Calculated properties

cristobalite-type PON (I2_12_12_1) by DFT-HSE06 -> calculated VBM–CBM gap 6.74 eV
CuHgMn2O6 (C2/m) by DFT-r2SCAN -> ρ_calc 5.41 g/cm3, E_compound − E_competing phases 32 meV atom⁻¹, cohesive energy 4.19 eV per atom
KSrI3 (Cmcm) by r2SCAN+rVV10 -> volume per atom 42.6 A^3/atom
Zr2MnGe2 (P4/mbm) by DFT-r2SCAN -> largest site-resolved magnetic moment 3.61 μB, magnetisation μ_0M 0.36 T, absolute DOS spin polarization at E_F 42 %, E(lowest non-FM order) − E(FM) 7.1 meV per magnetic atom
TaSF3 (Immm) by r2SCAN+rVV10 -> volume per atom 18.2 A^3/atom
B2 PbS by r2SCANh -> ρ_calc 8.28 g/cm3; vs measured: PbS (Fm-3m): density = 7.5 g/cm³ (300 K)
GdZrSb (I4/mmm) by DFT-r2SCAN -> magnetic moment per atom 0.00 μB/atom
MgSnF6 (R-3) by DFT-PBE -> ρ_calc 3.57 g/cm3, E_compound − E_competing phases -100 meV atom⁻¹, cohesive energy 4.34 eV per atom